Calculated properties

| crystal | symmetry | system | functional | remark | formation energy [eV] |
|---|---|---|---|---|---|
| Ta3NbC4 | Cmmm, no. 65 | neutral Nb_Ta (site 1 of 2), 32-atom supercell, referenced to the pure elements | PET-OMat-S (machine-learned potential) | - | 0.20 |
| BaPbTi2O6 | P4mm, no. 99 | neutral V_Ti, 30-atom supercell, referenced to the pure elements | rVV10 | doubtful: it includes the strain energy of another functional's geometry | 13.02 |
| AuAlO2 | R-3m | neutral Al-on-Au antisite, 28-atom cell, from the pure elements | GGA-PBEsol | - | -1.93 |
| InGaS2 | Pmn21 | neutral S vacancy (next to 1 Ga and 2 In), 32-atom cell, from the pure elements | GGA-PBEsol | - | 2.23 |